Computed values

Compound & Symmetry & System & Functional & Remark & Isotropic ¹⁷O hyperfine constant A$_{iso}$ [MHz] & ¹⁷O dipolar hyperfine coupling T (A∥ = a$_{iso}$ + 2T) [MHz] & Spin density integrated over the atom's Voronoi cell [electrons] \\
\hline
cubic Y$_2$O$_3$ & Ia$\bar{3}$ & germanium-for-yttrium substitution next to an oxygen monovacancy ($\mathrm{Ge_{Y}}$–$\mathrm{V_{O}}$), charge 0, spin 1/2, on the Y site with 6 O at a mean 2.28 Å, about C1 symmetry, nucleus: O with 4 Y at 2.21 to 2.35 Å, 3.86 Å from the atom with the most spin & DD-PBE0 on HSE06 geometries & this charge is never the stable one & -11.6 & -2.73 & 0.039 \\